| Crystal | Symmetry | Case | Theory | Surface formation energy [J m⁻²] |
|---|---|---|---|---|
| beta-ZrSi | Cmcm | (100) surface, 5.6 Å film | r2SCAN+D3(BJ)-ATM | 2.60 |
| BiPO4 | Cmcm, #63 | (100) slab, 3.5 Å film | r2SCAN+D3(BJ)-ATM | 0.54 |
| Cu2GeSeTe2 | Imm2, #44 | (100) slab, 8.5 Å film | r2SCAN | 0.36 |
| SrCa2Zn2Si2 | R-3m, #166 | (11-20) slab, 10.4 Å film | MACE-MPA-0 (machine-learned potential) | 0.80 |